Within vdW-DF2, octafluorocyclobutane adsorbed on bare Pt(111) (adsorbed as the whole molecule, 0.94 per square nanometre) (remark: the same calculation in r2SCAN+rVV10 missed its lab check) is found to have an adsorption energy (negative if bound) of -0.34 eV. C2H6 surface species on a NbSi2(10-12) slab with silicon termination was studied in optB88-vdW//rev-vdW-DF2 (remark: the same calculation in rev-vdW-DF2 missed its lab check), where its adsorption energy (negative if bound) equals -0.29 eV and its formation energy (against CH4(g) and H2(g)) equals 0.43 eV. Zr(NMe2)4 adsorbed on amorphous InGaZnO4 with 6.9 OH per nm² (coverage 0.86 per nm², intact) was studied in HSE06-D3//r2SCAN+rVV10 (remark: not checked against measurements; one small patch, and a learned potential made the glass; the surface is metastable, as it has a lower form; at best metastable, as a reacted form is lower in r2SCAN+rVV10), where its adsorption energy (negative if bound) equals -2.69 eV. SiBr2I2 adsorbed on Si-terminated C54-TiSi2(111) was studied in RPBE//rev-vdW-DF2 (remark: the same calculation in rev-vdW-DF2 missed its lab check), where its adsorption energy (negative if bound) equals 0.39 eV and its formation energy (against HBr(g), SiH4(g), HI(g) and H2(g)) equals -2.08 eV. Within HSE06-D3//r2SCAN+rVV10, SiMe2(NMe2)2 adsorbed on amorphous SiO2 with 2.1 OSiMe3 and 2.1 OH per nm² (adsorbed as the whole molecule, 0.69 per square nanometre) (remark: not checked against measurements; one small patch, and a learned potential made the glass; the surface is metastable, as it has a lower form) is found to have an adsorption energy (negative if bound) of -0.77 eV. Within rev-vdW-DF2, HF adsorbed on the clean Ni(100) surface (adsorbed as the whole molecule, 1.04 per square nanometre) (remark: the same calculation in r2SCAN+rVV10 missed its lab check) is found to have an adsorption energy (negative if bound) of -0.19 eV. Within rev-vdW-DF2, (2,4-dimethylpentadienyl)(ethylcyclopentadienyl)ruthenium adsorbed on W(110), with half a layer of O in threefold hollows (2×1) (coverage 0.88 per nm², intact) (remark: not checked against measurements) is found to have an adsorption energy (negative if bound) of -1.00 eV. Within rev-vdW-DF2//r2SCAN+rVV10, WOCl4 on clean Ge(100)-p(2×2) with buckled dimers (adsorbed as the whole molecule, 0.78 per square nanometre) (remark: the same calculation in r2SCAN+rVV10 missed its lab check; at best metastable, as a reacted form is lower in r2SCAN+rVV10) is found to have an adsorption energy (negative if bound) of -1.28 eV. octafluorocyclobutane adsorbed on a free monolayer of WSe2 (adsorbed as the whole molecule, 0.66 per square nanometre) was studied in r2SCAN+rVV10 (remark: not checked against measurements), where its adsorption energy (negative if bound) equals -0.34 eV. Within ωB97M-V//r2SCAN+rVV10, adsorption of OH on bare hexagonal La2O3(0001) (adsorbed as the whole molecule, 0.83 per square nanometre) (remark: not checked against measurements) is found to have an adsorption energy (negative if bound) of -1.25 eV. cyclo-CH2CH2CH2CH2CHCH adsorbed on Ir(111) was studied in rev-vdW-DF2 (remark: this method missed its lab check), where its adsorption energy (negative if bound) equals -1.37 eV and its formation energy (against CH4(g) and H2(g)) equals 3.86 eV. Within HSE06-D3//r2SCAN+rVV10, atomic F adsorbed on bare α-Al2O3(0001) (0.73 adsorbates per nm²) (remark: not checked against measurements; the gap nearly closes, so it's sensitive to the cell and method) is found to have an adsorption energy (negative if bound) of -2.61 eV and an adsorption energy (against half a free F2 molecule) of -1.84 eV.